According to transition-state theory on ωB97M-V//PBE0-D3(BJ), the gas-phase reaction Cd(NEtMe)2 → CdH(NEtMe) + MeN=CHMe (remark: not checked against measurements) has a log10 of the high-pressure rate constant in s⁻¹ (200 °C) of -5.8, a log10 of the high-pressure rate constant in s⁻¹ (300 °C) of -2.5 and a log10 of the high-pressure rate constant in s⁻¹ (400 °C) of -0.1.
According to transition-state theory on r2SCAN-D4//PBE0-D3(BJ), the gas-phase reaction AlMe2(O2CH) → AlHMe2 + CO2 (remark: not checked against measurements; the saddle lies below the separated products) has a log10 of the high-pressure rate constant in s⁻¹ (200 °C) of -5.5, a log10 of the high-pressure rate constant in s⁻¹ (300 °C) of -2.1 and a log10 of the high-pressure rate constant in s⁻¹ (400 °C) of 0.3.
According to transition-state theory on ωB97M(2)//PBE0-D3(BJ), the gas-phase reaction Zn(OiPr)2 → Zn(OH)(OiPr) + propene (remark: not checked against measurements) has a log10 of the high-pressure rate constant in s⁻¹ (200 °C) of -14.1, a log10 of the high-pressure rate constant in s⁻¹ (300 °C) of -9.2 and a log10 of the high-pressure rate constant in s⁻¹ (400 °C) of -5.7.
At the transition-state theory on ωB97M-V//PBE0-D3(BJ) level, the gas-phase reaction SbH2(NEtMe) → SbH2(NHMe) + C2H4 (remark: not checked against measurements) shows a log10 of the high-pressure rate constant in s⁻¹ (200 °C) of -16.4, a log10 of the high-pressure rate constant in s⁻¹ (300 °C) of -11.2 and a log10 of the high-pressure rate constant in s⁻¹ (400 °C) of -7.5.
According to transition-state theory on PBE0-D3(BJ), the gas-phase reaction Ti(NEtMe)4 → TiH(NEtMe)3 + MeN=CHMe (remark: not checked against measurements) has a log10 of the high-pressure rate constant in s⁻¹ (200 °C) of -9.1, a log10 of the high-pressure rate constant in s⁻¹ (300 °C) of -5.3 and a log10 of the high-pressure rate constant in s⁻¹ (400 °C) of -2.6.
At the transition-state theory on PBE0-D3(BJ) level, the gas-phase reaction Sr(NEtMe)2 → SrH(NEtMe) + MeN=CHMe (remark: not checked against measurements; the saddle lies below the separated products) shows a log10 of the high-pressure rate constant in s⁻¹ (200 °C) of 2.3, a log10 of the high-pressure rate constant in s⁻¹ (300 °C) of 5.3 and a log10 of the high-pressure rate constant in s⁻¹ (400 °C) of 6.6.
At the transition-state theory on ωB97M-V//PBE0-D3(BJ) level, the gas-phase reaction Al(nBu)Cl2 → AlHCl2 + C4H8 (C4H8: 1-butene) (remark: not checked against measurements) shows a log10 of the high-pressure rate constant in s⁻¹ (200 °C) of -2.6, a log10 of the high-pressure rate constant in s⁻¹ (300 °C) of 0.1 and a log10 of the high-pressure rate constant in s⁻¹ (400 °C) of 2.1.
According to transition-state theory on ωB97M-V//PBE0-D3(BJ), the gas-phase reaction BiH2(tBu) → BiH + isobutane (remark: not checked against measurements; the products need a change of spin) has a log10 of the high-pressure rate constant in s⁻¹ (200 °C) of -3.1, a log10 of the high-pressure rate constant in s⁻¹ (300 °C) of -0.2 and a log10 of the high-pressure rate constant in s⁻¹ (400 °C) of 1.8.
According to transition-state theory on PBE0-D3(BJ), the gas-phase reaction Ge(NHMe)4 → GeH(NHMe)3 + HN=CH2 (remark: not checked against measurements) has a log10 of the high-pressure rate constant in s⁻¹ (200 °C) of -20.6, a log10 of the high-pressure rate constant in s⁻¹ (300 °C) of -14.7 and a log10 of the high-pressure rate constant in s⁻¹ (400 °C) of -10.6.
According to transition-state theory on PBE0-D3(BJ), the gas-phase reaction HfCl3(OEt) → HfHCl3 + MeCHO (remark: not checked against measurements; the saddle lies below the separated products) has a log10 of the high-pressure rate constant in s⁻¹ (200 °C) of -11.4, a log10 of the high-pressure rate constant in s⁻¹ (300 °C) of -6.8 and a log10 of the high-pressure rate constant in s⁻¹ (400 °C) of -3.7.
According to transition-state theory on r2SCAN-D4//PBE0-D3(BJ), the gas-phase reaction GaH2(OMe) → GaH + MeOH (remark: not checked against measurements) has a log10 of the high-pressure rate constant in s⁻¹ (200 °C) of -10.4, a log10 of the high-pressure rate constant in s⁻¹ (300 °C) of -6.1 and a log10 of the high-pressure rate constant in s⁻¹ (400 °C) of -3.1.
According to transition-state theory on CCSD(T)//PBE0-D3(BJ), the gas-phase reaction AlH2(NEtMe) → AlH + HNEtMe (remark: not checked against measurements) has a log10 of the high-pressure rate constant in s⁻¹ (200 °C) of -17.3, a log10 of the high-pressure rate constant in s⁻¹ (300 °C) of -12.0 and a log10 of the high-pressure rate constant in s⁻¹ (400 °C) of -8.2.